Simulation summary

Q: What does WC give for ZrTiMn4 (F-43m)?
A: The mean density of states in a window of roughly ±0.2 eV centred on EF is 1.165 states/eV per atom, the spin polarization near EF is 25.98 % and the highest spin magnetic moment among all atomic sites is 0.615 Bohr magnetons.

Task: estimate the r2SCAN result for CuAuBa₂ (P4/mmm, #123).
Answer: mean density of states in a window of roughly ±0.2 eV centred on EF 0.875 states/eV per atom, unscreened plasma energy averaged over polarisation directions 5.128 eV, ωp (basal plane) 5.189 eV, Drude plasma frequency for light polarized along c 5.002 eV, direction-averaged resistivity scaling figure of merit (ρ0λ) 11.59 10⁻¹⁶ Ω m² and ab-plane ρ × λ 11.29 10⁻¹⁶ Ω m²

Task: estimate the LDA result for Ta2C (R-3m).
Answer: mean density of states in a window of roughly ±0.2 eV centred on EF 0.606 states/eV per atom and avg. Fermi velocity vF 3.946 10⁵ m/s

Q: What does HSE06 give for AlOsMn (P4/nmm, #129) (ε = +2% along [100], all other strain components zero)?
A: The mean density of states in a window of roughly ±0.2 eV centred on EF is 0.454 states/eV per atom, the strain energy per atom is 6.079 meV per atom and the applied uniaxial stress (σ > 0 for tension) is 7.819 GPa.

Q: What does WC give for CaBa (Cmmm, #65) (in the unit cell of BaSr)?
A: The mean density of states in a window of roughly ±0.2 eV centred on EF is 1.020 states/eV per atom, the avg. Fermi velocity vF is 3.128 10⁵ m/s, the unscreened plasma energy averaged over polarisation directions is 2.483 eV and the direction-averaged resistivity scaling figure of merit (ρ0λ) is 31.26 10⁻¹⁶ Ω m².

Task: estimate the HISS result for Cu3Te2 (P-3m1).
Answer: mean density of states in a window of roughly ±0.2 eV centred on EF 0.282 states/eV per atom

Task: estimate the AM05 result for V4Mo (R-3m) (at 8 GPa).
Answer: mean density of states in a window of roughly ±0.2 eV centred on EF 1.319 states/eV per atom

Task: estimate the HISS result for Cu₆MoTi (P4/mmm, #123).
Answer: mean density of states in a window of roughly ±0.2 eV centred on EF 0.317 states/eV per atom

Task: estimate the optPBE-vdW result for SnPtSc (P6₃mc, #186) (remark: doubtful).
Answer: mean density of states in a window of roughly ±0.2 eV centred on EF 0.746 states/eV per atom

Q: What does HSE06 give for SnInCu₂Pd₂ (I4mm, #107)?
A: The mean density of states in a window of roughly ±0.2 eV centred on EF is 0.292 states/eV per atom.

Q: What does PBEsol give for AlKO₃ (P4mm, #99)?
A: The mean density of states in a window of roughly ±0.2 eV centred on EF is 1.452 states/eV per atom, the unscreened plasma energy averaged over polarisation directions is 2.633 eV, the ωp (basal plane) is 3.214 eV, the Drude plasma frequency for light polarized along c is 0.372 eV, the direction-averaged resistivity scaling figure of merit (ρ0λ) is 12.86 10⁻¹⁶ Ω m² and the ab-plane ρ × λ is 8.823 10⁻¹⁶ Ω m².

Task: estimate the HSE06 result for Rh2Zn4GeSi (P-6m2).
Answer: mean density of states in a window of roughly ±0.2 eV centred on EF 0.159 states/eV per atom